Calculated properties

compound; space group; system; experiment; method; remark; result
TiTaAgC; R3m; -; -; HSE06; -; "density of states N(E) averaged over approximately E_F ± 0.2 eV 0.231 states/eV per atom; mean magnitude of the group velocity on the Fermi surface 3.638 10⁵ m/s"
gallium arsenide (GaAs); I4mm; -; -; HSE06; -; "density of states N(E) averaged over approximately E_F ± 0.2 eV 0.335 states/eV per atom; mean magnitude of the group velocity on the Fermi surface 9.541 10⁵ m/s"
L12 Pd3Cr; -; -; -; rVV10+SOC; not the ground state; "density of states N(E) averaged over approximately E_F ± 0.2 eV 1.380 states/eV per atom; maximum local spin moment 2.853 μ_B; magnitude of the largest atomic orbital magnetic moment 0.031 μ_B"
Li2BaMg2Ga2; R-3m; on the lattice of Li2BaMg2Si2; -; SOGGA; -; density of states N(E) averaged over approximately E_F ± 0.2 eV 0.677 states/eV per atom
HgBa2Ge; Fm-3m; on the lattice of Sr2HgGe; -; MVS; -; density of states N(E) averaged over approximately E_F ± 0.2 eV 0.055 states/eV per atom
MoPt3; Pmmn; +0.8% biaxial strain in the (100) plane; -; PBEsol; -; "density of states N(E) averaged over approximately E_F ± 0.2 eV 0.734 states/eV per atom; E(ε) − E(0) 3.246 meV atom⁻¹; ⟨σ_∥⟩ (tension positive) 4.138 GPa"
cubic perovskite NbBaO3; -; -; -; LDA (VWN); -; density of states N(E) averaged over approximately E_F ± 0.2 eV 0.250 states/eV per atom
Y2N; R-3m; on the lattice of In2N; -; PBEsol; -; density of states N(E) averaged over approximately E_F ± 0.2 eV 0.989 states/eV per atom
Cu3Au-type Ni3Mn; -; +2% uniaxial strain along [110]; unstrained Ni3Mn (Pm-3m): ordered moment = 3.18 μB (for Mn, ordered alloy, average Mn moment); rVV10+SOC; -; "density of states N(E) averaged over approximately E_F ± 0.2 eV 1.055 states/eV per atom; maximum local spin moment 3.136 μ_B; magnitude of the largest atomic orbital magnetic moment 0.028 μ_B"
Pt2Ru4NbTa; I4/mmm; -; -; PBEsol; -; density of states N(E) averaged over approximately E_F ± 0.2 eV 0.791 states/eV per atom
Al4Co; I4/mmm; -; -; PBEsol; -; "density of states N(E) averaged over approximately E_F ± 0.2 eV 0.434 states/eV per atom; arithmetic mean of the Voigt and Reuss shear moduli 52.14 GPa; Young's modulus (Voigt–Reuss–Hill average) 134.7 GPa; elastic stiffness constant C11 200.0 GPa; elastic stiffness constant C12 73.78 GPa; elastic stiffness constant C13 70.20 GPa"
W2TiZrN2; Amm2; -; -; PBEsol; -; "density of states N(E) averaged over approximately E_F ± 0.2 eV 0.665 states/eV per atom; isotropically averaged Drude plasma energy 4.154 eV; mean ρ_0 × λ over crystal directions 11.33 10⁻¹⁶ Ω m²"
Pt2YMgSi2; P-3m1; -; -; PBEsol; -; "density of states N(E) averaged over approximately E_F ± 0.2 eV 0.407 states/eV per atom; arithmetic mean of the Voigt and Reuss shear moduli 55.92 GPa; Young's modulus (Voigt–Reuss–Hill average) 147.2 GPa; elastic stiffness constant C11 268.1 GPa; elastic stiffness constant C12 130.0 GPa; elastic stiffness constant C13 84.30 GPa"
CuLuGe; P6_3mc; -; -; r2SCAN+SOC; -; density of states N(E) averaged over approximately E_F ± 0.2 eV 0.118 states/eV per atom
SrMgZrPt2; I-4m2; -; -; r²SCAN; -; density of states N(E) averaged over approximately E_F ± 0.2 eV 0.727 states/eV per atom
NiV4; C2/m; +3% biaxial strain in the (001) plane; -; r²SCAN; -; "density of states N(E) averaged over approximately E_F ± 0.2 eV 0.977 states/eV per atom; E(ε) − E(0) 20.51 meV atom⁻¹; ⟨σ_∥⟩ (tension positive) 8.823 GPa"
Nb2SiC; P63/mmc; -; -; r²SCAN; -; density of states N(E) averaged over approximately E_F ± 0.2 eV 0.325 states/eV per atom
In4AlPSb4; R3m; -; -; r²SCAN; -; "density of states N(E) averaged over approximately E_F ± 0.2 eV 0.037 states/eV per atom; arithmetic mean of the Voigt and Reuss shear moduli 23.78 GPa; Young's modulus (Voigt–Reuss–Hill average) 61.32 GPa; elastic stiffness constant C11 81.15 GPa; elastic stiffness constant C12 33.00 GPa; elastic stiffness constant C13 27.90 GPa"
MoTaAs2; Imm2; -; -; r²SCAN; -; "density of states N(E) averaged over approximately E_F ± 0.2 eV 0.333 states/eV per atom; mean magnitude of the group velocity on the Fermi surface 4.925 10⁵ m/s; arithmetic mean of the Voigt and Reuss shear moduli 105.8 GPa; Young's modulus (Voigt–Reuss–Hill average) 268.2 GPa; Poisson's ratio (Hill) 0.267; polycrystalline longitudinal sound velocity 5.620 km s⁻¹"
CuLaBaO4; I4mm; +3% biaxial strain in the (001) plane; -; PBEsol; -; "density of states N(E) averaged over approximately E_F ± 0.2 eV 0.230 states/eV per atom; E(ε) − E(0) 12.96 meV atom⁻¹; ⟨σ_∥⟩ (tension positive) 5.036 GPa"
PbHfSi2CGe3; Cm; -; -; BEEF-vdW; -; density of states N(E) averaged over approximately E_F ± 0.2 eV 0.203 states/eV per atom
Al3Si; Pm-3m; on the lattice of Al3Ge; -; PBEsol+D3(BJ); doubtful; "density of states N(E) averaged over approximately E_F ± 0.2 eV 0.449 states/eV per atom; mean magnitude of the group velocity on the Fermi surface 9.998 10⁵ m/s"
L12 AlPt3; -; -1.6% biaxial strain in the (110) plane; -; HISS+SOC; -; "density of states N(E) averaged over approximately E_F ± 0.2 eV 0.441 states/eV per atom; mean magnitude of the group velocity on the Fermi surface 4.482 10⁵ m/s; E(ε) − E(0) 9.416 meV atom⁻¹; ⟨σ_∥⟩ (tension positive) -6.988 GPa"
CrFe2Pd2; I4/mmm; -; -; PBEsol; doubtful; "density of states N(E) averaged over approximately E_F ± 0.2 eV 1.137 states/eV per atom; degree of spin polarisation around E_F -12.77 %; arithmetic mean of the Voigt and Reuss shear moduli 77.32 GPa; Young's modulus (Voigt–Reuss–Hill average) 204.3 GPa; elastic stiffness constant C11 322.8 GPa; elastic stiffness constant C12 69.53 GPa"